First-principles data

* YAl<sub>3</sub>B<sub>4</sub>O<sub>12</sub> (space group R32), temperature: 300: PET-MAD, anharmonic (SCPH), on a structure that the potential relaxed and DFT didn't static frequency of the softest supercell mode at 300 K from SCPH with an MLIP 78 cm^-1, lowest static phonon frequency among unit-cell-doubling modes at 300 K from SCPH using a machine-learning interatomic potential 78 cm^-1, static SCPH frequency of the lowest zone-center optical mode (when polar) at 300 K using an MLIP 81 cm^-1, lattice anharmonicity σ for thermal plus zero-point displacements at 300 K by SCPH with a machine-learning force field 0.21, MLIP-based SCPH lattice vibrational free energy at 300 K 93.3 meV atom⁻¹, lowest temperature of dynamical stability from SCPH with an MLIP 0.0 K
* Na<sub>2</sub>Au<sub>2</sub>Sn (space group C2/c), temperature: 300: PET-MAD, anharmonic (SCPH), on a structure that the potential relaxed and DFT didn't static frequency of the softest supercell mode at 300 K from SCPH with an MLIP 18 cm^-1, lowest static phonon frequency among unit-cell-doubling modes at 300 K from SCPH using a machine-learning interatomic potential 24 cm^-1, lattice anharmonicity σ for thermal plus zero-point displacements at 300 K by SCPH with a machine-learning force field 0.32, MLIP-based SCPH lattice vibrational free energy at 300 K -60.8 meV atom⁻¹, lowest temperature of dynamical stability from SCPH with an MLIP 0.0 K, σ^A (300 K, SCPH, MLIP, no zero-point motion) 0.32